Within DFT-r2SCAN, Al2SnSe in I-42d, tetragonal (ε_biax = +3% in the (110) plane) (remark: doubtful) is found to have an ε_∞ (isotropic average) of 11.46 and an orientationally averaged refractive index in the long-wavelength limit of 3.386.

Within DFT-PBEsol, ordered Mo0.75W0.25O3 in Cm, monoclinic (remark: doubtful) is found to have an ε_∞ (isotropic average) of 5.878 and an orientationally averaged refractive index in the long-wavelength limit of 2.425.

K2Pb2O3 in I2_13, cubic was studied in DFT-r2SCAN, where its ε_∞ (isotropic average) equals 4.684, its orientationally averaged refractive index in the long-wavelength limit equals 2.164 and its birefringence (n_e − n_o) equals 0.000.

Sc2HfO5 in C2/c, monoclinic was studied in r2SCAN+D3(BJ)-ATM, where its ε_∞ (isotropic average) equals 4.259 and its orientationally averaged refractive index in the long-wavelength limit equals 2.064.

ZnN6 in C2, monoclinic (ε_biax = -2.4% in the (001) plane) was studied in r2SCAN+D3(BJ)-ATM, where its ε_∞ (isotropic average) equals 3.002 and its orientationally averaged refractive index in the long-wavelength limit equals 1.732.

Within DFT-r2SCAN, Be3HgTe4 in P-43m (+3% biaxial strain in the (110) plane, other dimensions held) (remark: doubtful) is found to have an ε_∞ (isotropic average) of 8.143 and an orientationally averaged refractive index in the long-wavelength limit of 2.854.

RbPbSbCl6 in P312, trigonal (pressure: 1 GPa) was studied in BLYP, where its ε_∞ (isotropic average) equals 3.385, its orientationally averaged refractive index in the long-wavelength limit equals 1.840 and its birefringence (n_e − n_o) equals -0.168.

Ba4RhAsBrCl in P2/m, monoclinic (under uniaxial strain of +2% in the [010] direction) was studied in DFT-r2SCAN (remark: doubtful), where its ε_∞ (isotropic average) equals 6.385 and its orientationally averaged refractive index in the long-wavelength limit equals 2.527.

YBiO2Se in Cmcm, orthorhombic was studied in DFT-PBEsol, where its ε_∞ (isotropic average) equals 8.644 and its orientationally averaged refractive index in the long-wavelength limit equals 2.940.

HgMg3SeTe3 in Amm2 was studied in DFT-PBEsol (remark: doubtful), where its ε_∞ (isotropic average) equals 7.115 and its orientationally averaged refractive index in the long-wavelength limit equals 2.667.

Ba4As2HBr in R-3m, rhombohedral (ε_biax = +3% in the (0001) plane) was studied in DFT (LDA) (remark: doubtful), where its ε_∞ (isotropic average) equals 7.056 and its orientationally averaged refractive index in the long-wavelength limit equals 2.656.

Mg2Si2P3Bi in C2 was studied in DFT-PBEsol (remark: doubtful), where its ε_∞ (isotropic average) equals 11.46 and its orientationally averaged refractive index in the long-wavelength limit equals 3.386.

Within DFT-r2SCAN, NaAl2BiO6 in R3, rhombohedral (lattice fixed to that of NaTi2BiO6) (remark: doubtful) is found to have an ε_∞ (isotropic average) of 4.861 and an orientationally averaged refractive index in the long-wavelength limit of 2.205.

BaCa2I6 in P-31m, trigonal was studied in DFT-r2SCAN, where its ε_∞ (isotropic average) equals 3.354, its orientationally averaged refractive index in the long-wavelength limit equals 1.831 and its birefringence (n_e − n_o) equals -0.017.

KTe in Pbam, orthorhombic (lattice fixed to that of RbTe) was studied in DFT-r2SCAN (remark: doubtful), where its ε_∞ (isotropic average) equals 5.322 and its orientationally averaged refractive index in the long-wavelength limit equals 2.307.

Within DFT-PBEsol, Hf2PbSiO8 in Cmm2, orthorhombic (remark: doubtful) is found to have an ε_∞ (isotropic average) of 5.351 and an orientationally averaged refractive index in the long-wavelength limit of 2.313.

Bi2In2S5O in P1, triclinic was studied in r2SCAN+D3(BJ), where its ε_∞ (isotropic average) equals 8.897 and its orientationally averaged refractive index in the long-wavelength limit equals 2.983.

Within DFT (LDA), BaRhO6I in P312 is found to have an ε_∞ (isotropic average) of 5.076, an orientationally averaged refractive index in the long-wavelength limit of 2.253 and a birefringence (n_e − n_o) of -0.575.

Within DFT-PBEsol, Cd2ScBiO6 in R3, rhombohedral (remark: doubtful) is found to have an ε_∞ (isotropic average) of 5.830 and an orientationally averaged refractive index in the long-wavelength limit of 2.414.

Al4GeO8 in C2/m, monoclinic was studied in r2SCAN+D3(BJ), where its ε_∞ (isotropic average) equals 3.028 and its orientationally averaged refractive index in the long-wavelength limit equals 1.740.

ordered LiTe0.5S0.5 in Cm, monoclinic was studied in DFT-PBEsol (remark: doubtful: it relaxed to a cell whose proportions differ from the given one's by over 8%), where its ε_∞ (isotropic average) equals 12.37 and its orientationally averaged refractive index in the long-wavelength limit equals 3.517.

ordered Ba0.5Ca0.5S in P6_3/mmc, hexagonal was studied in AM05, where its ε_∞ (isotropic average) equals 5.088, its orientationally averaged refractive index in the long-wavelength limit equals 2.256 and its birefringence (n_e − n_o) equals 0.098.

In experiments on CuGaTe2 (I-42d), the electronic permittivity is 8 (chalcopyrite, from refractive index squared) and the refractive index is 2.83 (at 2480 nm). Within r2SCAN+D3(BJ), chalcopyrite CuGaTe2 in I-42d, tetragonal (remark: doubtful) is found to have an ε_∞ (isotropic average) of 11.48 and an orientationally averaged refractive index in the long-wavelength limit of 3.388.

KNaYScS4 in P2/m, monoclinic was studied in SOGGA, where its ε_∞ (isotropic average) equals 5.562 and its orientationally averaged refractive index in the long-wavelength limit equals 2.358.

NaCuC2 in P4/mmm, tetragonal (under uniaxial strain of -1% in the [100] direction) was studied in DFT-PBEsol (remark: doubtful), where its ε_∞ (isotropic average) equals 4.921 and its orientationally averaged refractive index in the long-wavelength limit equals 2.218.

CdGa2Se3Te in P1, triclinic was studied in DFT-r2SCAN, where its ε_∞ (isotropic average) equals 7.068 and its orientationally averaged refractive index in the long-wavelength limit equals 2.659.

Within DFT-r2SCAN, ordered SrSe0.2S0.6Te0.2 in Cm, monoclinic is found to have an ε_∞ (isotropic average) of 4.595 and an orientationally averaged refractive index in the long-wavelength limit of 2.143.

In3BiSb4O12 in P1, triclinic was studied in r2SCAN+D4, where its ε_∞ (isotropic average) equals 4.279 and its orientationally averaged refractive index in the long-wavelength limit equals 2.069.

Within DFT-PBEsol, ordered Zn0.75Cd0.25CN2 in R-3m, rhombohedral is found to have an ε_∞ (isotropic average) of 4.860 and an orientationally averaged refractive index in the long-wavelength limit of 2.205.

Within DFT-PBEsol, BaZnAsH in P3m1, trigonal (remark: doubtful) is found to have an ε_∞ (isotropic average) of 11.54 and an orientationally averaged refractive index in the long-wavelength limit of 3.396.

ordered Na0.5Li0.5BeSb in C2/m, monoclinic was studied in DFT-PBEsol (remark: doubtful), where its ε_∞ (isotropic average) equals 10.76 and its orientationally averaged refractive index in the long-wavelength limit equals 3.280.

Within DFT-r2SCAN, RbKAuAs in P2_1/m, monoclinic ((010) in-plane biaxial strain of -2.25%, no out-of-plane cell relaxation) (remark: doubtful) is found to have an ε_∞ (isotropic average) of 6.260 and an orientationally averaged refractive index in the long-wavelength limit of 2.502.